We ran r2SCAN on MnRuNiAl (space group #216) and found that its volume is 12.7 Å³ per atom. We ran HSE06 on ordered BeSe0.25Te0.75 (space group #115) and found that its volume is 20.9 Å³ per atom. We ran optB88-vdW on Ti2CuAl5 (space group #65) and found that its volume is 15.1 Å³ per atom. We ran BEEF-vdW on CaCu2InS4 (space group I-42m) and found that its volume is 20.8 Å³ per atom. When PtPdSi4 (space group #123) (at p = 5 GPa) is calculated with HISS, the volume is 15.1 Å³ per atom. When Sc3GaN4 (space group Cmmm) is calculated with r2SCAN, the volume is 11.0 Å³ per atom. We ran PBEsol on ordered Ba0.5Sr0.5CdSi0.75Ge0.25 (space group #107) and found that its volume is 26.2 Å³ per atom. We ran GFN1-xTB (tight binding) on ordered InP0.4As0.4Sb0.2 (space group #44) and found that its volume is 28.5 Å³ per atom.